Computed values

* monoclinic Ti2CrMn2Fe in C2/m: MACE-MPA-0 (machine-learned potential) Hill-averaged shear modulus GH 63.69 GPa, VRH Young's modulus 170.6 GPa, Poisson's ratio (Voigt–Reuss–Hill average) 0.339, longitudinal wave velocity of the polycrystalline aggregate 6.263 km s⁻¹, polycrystalline transverse sound velocity 3.092 km s⁻¹, elastic Debye temperature θD 439.3 K
* tetragonal Ag5Cu in P4/mmm: PET-OMAD-S (machine-learned potential) Hill-averaged shear modulus GH 35.60 GPa, VRH Young's modulus 97.10 GPa, C11 172.7 GPa, C12 72.36 GPa, C13 110.5 GPa, C33 136.1 GPa
* trigonal RbMgAsCl6 in P312: PET-OMAD-S (machine-learned potential) Hill-averaged shear modulus GH 7.60 GPa, VRH Young's modulus 19.88 GPa, C11 34.69 GPa, C12 16.54 GPa, C13 10.23 GPa, C33 20.38 GPa
* monoclinic In2SrCl2Br2 in C2/m: rVV10 Hill-averaged shear modulus GH 4.38 GPa, VRH Young's modulus 12.26 GPa, Poisson's ratio (Voigt–Reuss–Hill average) 0.400, longitudinal wave velocity of the polycrystalline aggregate 2.598 km s⁻¹, polycrystalline transverse sound velocity 1.059 km s⁻¹